Calculated properties

| Formula | Symmetry | Case | Theory | Remark | Result | observed |
|---|---|---|---|---|---|---|
| SrGa2O4 | #62 | at the lattice parameters of CaGa2O4 | r²SCAN | - | direction-averaged hole mass mh (harmonic mean) 1.485 m_0 | - |
| K4Mg2SnSi | #38 | - | evGW@r²SCAN | - | computed smallest valence-to-conduction band gap at the same k-point 1.022 eV | - |
| C6H8O4 | #1 | under 1 GPa | rVV10 | doubtful | average electron effective mass 2.42 m_0 | - |
| AuAg2Se2 | #12 | at the lattice parameters of AuAg2S2 | r²SCAN | - | computed bandgap energy 0.0 eV | - |
| C4H5N3O2 | #1 | under 6 GPa | r²SCAN+D3(BJ) | doubtful | average electron effective mass 2.14 m_0 | - |
| Co3Ge2Se2 | #166 | at the lattice parameters of Co3Ge2S2 | LDA | - | average DOS within approximately ±0.2 eV of the Fermi level 0.640 states/eV per atom | - |
| Mn2Fe5Ni | #44 | - | MACE-MPA-0 (machine-learned potential) | - | lowest optical-branch frequency at the BZ center (negative for an imaginary mode) 89.28 cm^-1 | - |
| CrSi | #19 | - | PBEsol+DMFT | - | maximum dynamically screened moment of a d shell in the paramagnetic state 0.583 μ_B; max. instantaneous d moment 2.018 μ_B; mass enhancement factor 1.579 | - |
| NiRhF6 | #163 | - | MACE-MPA-0 (machine-learned potential) | without LO-TO splitting | highest-frequency Γ mode without LO–TO splitting 583 cm^-1 | - |
| K2H4CoSe2O10 | #2 | at the lattice parameters of K2H4CoS2O10 | GGA-PBEsol | - | average nearest-neighbor distance 1.577 Å; mean distance between the selenium site and the 4 closest atoms 1.669 Å | - |
| face-centered cubic Ir | - | - | PET-OMat-S (machine-learned potential) | - | bulk modulus B0 334 GPa | bulk modulus 355 GPa (fcc, 300 K) |
| TaRh2 | Immm | - | r²SCAN | - | formation enthalpy -0.5 eV per atom | - |
| Sr4TaSbN2O6 | #38 | - | TASK | - | optical transition energy (median) 9.744 eV | - |
| NiNa2CuO4 | P2/m | - | PET-OMat-S (machine-learned potential) | - | bulk modulus B0 105 GPa | - |
| K2PdCd2Cl8 | #12 | - | GGA-PBEsol | - | crystallographic density Dx 3.535 g cm⁻³; average nearest-neighbor distance 2.483 Å; length of lattice vector a 11.51 Å; b 6.524 Å; unit-cell parameter c 9.037 Å; β angle of the conventional unit cell 106.4 degrees | - |
| V2MoSi2 | #127 | - | PBEsol+SOC | - | average DOS within approximately ±0.2 eV of the Fermi level 0.879 states/eV per atom | - |
| BaAs2O6 | #15 | - | HSE | - | computed bandgap energy 5.0 eV | - |
| AuAg | #221 | - | SCAN+rVV10 | - | atomic volume 17 Å³/atom | - |
| AsBi3Se2Te4 | Imm2 | - | GGA-PBEsol | - | average DOS within approximately ±0.2 eV of the Fermi level 0.544 states/eV per atom | - |
| Au2ZnSnS4 | #121 | at the lattice parameters of Ag2ZnSnS4 | HSE | - | computed bandgap energy 0.3 eV | - |
| Al5GaN5As | P1 | -1.2% biaxial strain in the (001) plane | PET-MAD-S 1.6 (machine-learned potential) | - | atomic volume 12 Å³/atom | - |
| FeRuGa | P1 | - | GGA-PBEsol | - | net spin moment 0.7 Bohr magnetons per atom | - |
| C4H6N2S2Ge | #59 | - | r²SCAN | doubtful: it includes the strain energy of another functional's geometry | formation enthalpy -0.1 eV per atom | - |
| PdPtFe6 | #187 | - | HSE | doubtful: it includes the strain energy of another functional's geometry | formation enthalpy -0.2 eV per atom | - |